Calculated properties

According to DFT-r2SCAN, intermetallic YPt2Al (P63/mmc) has a density of states within about 0.2 eV of the Fermi level of 0.524 states/eV per atom, a shear modulus (Hill average) of 49.95 GPa, a Young's modulus (Hill average) of 133.7 GPa, an elastic constant C11 of 213.0 GPa, an elastic constant C12 of 130.8 GPa and an elastic constant C13 of 95.08 GPa.
According to DFT-HSE06, intermetallic LaPd5 (F-43m) (with the lattice vectors of LaCu5) has a density of states within about 0.2 eV of the Fermi level of 0.530 states/eV per atom, a shear modulus (Hill average) of 57.67 GPa, a Young's modulus (Hill average) of 160.1 GPa, an elastic constant C11 of 297.9 GPa, an elastic constant C12 of 208.2 GPa and an elastic constant C44 of 68.23 GPa.
According to HSEsol, fluorite-type Al2Au (+2% biaxial strain parallel to (111)) has a density of states within about 0.2 eV of the Fermi level of 0.265 states/eV per atom and a mean Fermi velocity of 12.31 10⁵ m/s.
According to DFT-HSE06, Sc2FeAl4Sn2 (I4/mmm) has a density of states within about 0.2 eV of the Fermi level of 0.232 states/eV per atom.
According to mBEEF, the indium tin telluride InSnTe2 (P4/mmm) has a density of states within about 0.2 eV of the Fermi level of 0.406 states/eV per atom and a mean Fermi velocity of 6.208 10⁵ m/s.
According to MS-B86bl, intermetallic La2Ni3MnGa4 (P-4m2) has a density of states within about 0.2 eV of the Fermi level of 0.775 states/eV per atom, a spin polarisation near the Fermi level of 9.18 % and a largest spin moment on one atom of 3.648 μB.
According to DFT-r2SCAN, AsNb3P3Ta (Cm) (under an applied pressure of 15 GPa) has a density of states within about 0.2 eV of the Fermi level of 0.114 states/eV per atom.
According to HSEsol, cubic Laves phase Cr2Ti (under an applied pressure of 16 GPa) has a density of states within about 0.2 eV of the Fermi level of 0.332 states/eV per atom.
At the DFT-PBEsol level, the lanthanum platinum aluminum oxide LaPtAlO6 (P312) shows a density of states within about 0.2 eV of the Fermi level of 0.880 states/eV per atom.
According to DFT-r2SCAN, Ni2Ge (P4/nmm) has a density of states within about 0.2 eV of the Fermi level of 0.256 states/eV per atom and an energy relative to the Pnma structure of 24.17 meV/atom.
According to SG4, AlB2-type NbB2 (P6/mmm) (+3.6% biaxial strain in the (10-10) plane) has a density of states within about 0.2 eV of the Fermi level of 0.376 states/eV per atom, a mean Fermi velocity of 7.645 10⁵ m/s, an energy relative to the unstrained cell of 44.37 meV/atom and a mean in-plane stress, positive in tension of 20.66 GPa.
At the DFT (LDA) level, AlIn2P2Sb (P-3m1) shows a density of states within about 0.2 eV of the Fermi level of 0.394 states/eV per atom.